Computed values

compound & symmetry & case & functional & density of states within about 0.2 eV of the Fermi level [states/eV per atom] \\
\hline
VSb2 & No. 140 & lattice fixed to that of FeSb2 & HSE06 & 0.477 \\